First-principles data

According to HISS, Al₃InN₃P (Amm2) (on the lattice of GaAl3N3P) has a DOS within ~0.2 eV of E_F of 0.012 states/eV per atom.
According to DFT (PBEsol), Ba₃As₂Bi (P6̄2m) has an elastic stiffness constant C44 of 16.86 GPa, a Poisson's ratio (Hill) of 0.312, a polycrystalline longitudinal elastic wave velocity v_l of 3.057 km s⁻¹, a shear sound speed (polycrystalline) of 1.597 km s⁻¹ and a Debye characteristic temperature from elastic data of 158.4 K.
According to DFT (PBEsol), ordered Na₀.₂₅Li₀.₇₅Cl (Imm2) (remark: doubtful: the cell and its end members may not have kept one structure) has a mixing energy relative to LiCl and NaCl in the P63/mmc structure of 20.94 meV/atom.
According to HSE06 hybrid DFT, GeSi₅ (Imm2) has a theoretical band-gap energy of 1.12 eV.
According to vdW-DF3-opt2, intermetallic HfZrMoZn (P4mm) has a cell volume per atom of 18.0 Å³/atom.
At the DFT (PBEsol) level, SrBa₂H₃O₃Br₃ (R3) (+2% uniaxial strain along [11-20]) shows a static dielectric constant of 10.1.
According to rev-vdW-DF2, intermetallic TiW (Pmm2) (remark: doubtful: the average over energy may be far from the value at the Fermi level itself, and can even change the other way) has a DOS within ~0.2 eV of E_F of 0.878 states/eV per atom.
At the r²SCAN-L level, CaPtZnAl2 (I4mm) shows a heat of formation of -0.68 eV atom⁻¹.
According to r2SCAN meta-GGA, ordered AlAs₀.₅Sb₀.₅ (R3m) (+2% uniaxial strain along [0001]) has a unit-cell edge length a of 4.176 Å, a c lattice constant of 21.01 Å, a calculated density of 3.936 g/cm3, a mean nearest-neighbour distance of 2.534 Å, a shortest bond length from Sb to its first coordination sphere of 2.622 Å and a largest Sb–ligand distance in the first coordination shell of 2.700 Å.
According to DFT (PBEsol), intermetallic Au₂Sn₃In (P6̄m2) has a lowest ω_opt(Γ) (< 0 if imaginary) of 19.20 1/cm.
At the DFT-LDA level, intermetallic Ti₂AlCu (P4/mmm) (on the lattice of Ti2AlAg) shows a total magnetic moment per atom of 0.00 μ_B/atom.
At the r2SCAN meta-GGA level, Ru₂LaGeP (I4mm) (+2% biaxial strain in the (001) plane) shows a cell volume per atom of 18.3 Å³/atom.
At the HSE06 hybrid DFT level, intermetallic Mg₄Au₂In (R3̄m) (remark: doubtful: the k-mesh, or the interpolation on it, may be too coarse) shows a DOS within ~0.2 eV of E_F of 0.325 states/eV per atom.
According to HSE06 hybrid DFT, ordered Mg₀.₆₂₅Cd₀.₁₂₅Zn₀.₂₅O (P4/mmm) (at 10 GPa) has a unit-cell edge length a of 3.006 Å, a c lattice constant of 16.89 Å, a calculated density of 5.359 g/cm3, a mean nearest-neighbour distance of 2.054 Å, a shortest bond length from O to its first coordination sphere of 2.019 Å and a largest O–ligand distance in the first coordination shell of 2.310 Å.
At the r2SCAN meta-GGA level, Co₂AlSi₂ (cobalt aluminum silicide) (P3̄m1) shows a unit-cell edge length a of 3.893 Å, a c lattice constant of 4.583 Å, a calculated density of 5.548 g/cm3, a mean nearest-neighbour distance of 2.270 Å, a shortest bond length from Si to its first coordination sphere of 2.246 Å and a largest Si–ligand distance in the first coordination shell of 2.757 Å.
According to SevenNet-l3i5 (machine-learned potential), Na₂CuAs (sodium copper arsenide) (Cmcm) (-1% uniaxial strain along [001]) (remark: without LO-TO splitting) has a maximum zone-center phonon frequency (no LO-TO splitting) of 264 1/cm.
According to r2SCAN meta-GGA, V6Mo (R-3) (+1.5% biaxial strain in the (0001) plane) has a lowest ω_opt(Γ) (< 0 if imaginary) of 153.8 1/cm.
According to SevenNet-l3i5 (machine-learned potential), intermetallic V₅Ir (Cmmm) has a G_VRH of 52.82 GPa, a Young's modulus E in the Hill approximation of 146.3 GPa, a Poisson's ratio (Hill) of 0.385, a polycrystalline longitudinal elastic wave velocity v_l of 5.627 km s⁻¹, a shear sound speed (polycrystalline) of 2.431 km s⁻¹ and a Debye characteristic temperature from elastic data of 340.6 K.
According to r2SCAN meta-GGA, La₂MgSiO₆ (I4/m) (-2.4% biaxial strain in the (001) plane) has a static dielectric constant of 22.2.
According to PET-OMat-S+D3(BJ) (machine-learned potential), ZrSn2S5Se (P3m1) has a cell volume per atom of 22.9 Å³/atom.
According to r2SCAN meta-GGA, PbSnO₃ (lead tin oxide) (Cmcm) (remark: without LO-TO splitting) has a maximum zone-center phonon frequency (no LO-TO splitting) of 633 1/cm.
According to optPBE-vdW, Ba₂HFCl₂ (P4̄m2) has a bulk modulus B of 40 GPa.
At the evGW0@r²SCAN level, ScZnInO₄ (scandium zinc indium oxide) (Imma) shows a theoretical smallest direct gap of 4.420 eV.
According to MACE-MPA-0 (machine-learned potential), intermetallic MnFe₂Al₂In (I4/mmm) (remark: doubtful: it relaxed to a cell whose proportions differ from the given one's by over 8%) has a maximum phonon frequency at Γ (simulation cell) of 303.7 1/cm and a mixing energy relative to MnFe₂Al₃ and MnFe₂In₃ in the P4/mmm structure of 62.62 meV/atom.
At the PET-OMat-S (machine-learned potential) level, Mg₂GeO₄ (Imma) shows a lowest ω_opt(Γ) (< 0 if imaginary) of 141.1 1/cm, a mean κ_lat (T = 300 K) of 14.93 W m⁻¹ K⁻¹ and an isotropic average of the lattice thermal conductivity tensor at room temperature in the absence of isotopic disorder of 15.26 W m⁻¹ K⁻¹.
In the lab, GaN (wurtzite, P63mc) at ambient pressure shows a band gap of 3.39 eV (298 K). At the DFT-LDA level, GaN (gallium nitride) (P4₂/mnm) (at 4 GPa) shows a theoretical smallest direct gap of 2.160 eV.
At the r2SCAN meta-GGA level, CsRb₂RhF₆ (cesium rubidium rhodium fluoride) (R3̄) shows a static dielectric constant of 5.5.
According to revTPSS, B2 AlIr (Pm3̄m) has a cell volume per atom of 13.4 Å³/atom.
At the HSE06 hybrid DFT level, ordered Cs₀.₅K₀.₅NaTe (P4mm) (+2.4% biaxial strain in the (110) plane, other dimensions held) shows a mean nearest-neighbour distance of 3.404 Å, a shortest bond length from K to its first coordination sphere of 3.838 Å and a largest K–ligand distance in the first coordination shell of 3.993 Å.
At the PET-OMat-S+D3(BJ) (machine-learned potential) level, ordered Mg₀.₅Zn₀.₅Se (Pna2₁) shows a bulk modulus B of 56 GPa.
At the r2SCAN meta-GGA level, Ca₂N₂F (C2/c) (-1% biaxial strain in the (001) plane) shows a unit-cell edge length a of 12.36 Å, a unit-cell edge length b of 4.028 Å, a c lattice constant of 6.157 Å, a calculated density of 2.901 g/cm3, a mean nearest-neighbour distance of 1.899 Å and a shortest bond length from N to its first coordination sphere of 1.326 Å.
According to HSE06 hybrid DFT, intermetallic MgIrZn₂ (I4̄m2) has a DOS within ~0.2 eV of E_F of 0.281 states/eV per atom and a ⟨v_F⟩ of 7.872 10⁵ m/s.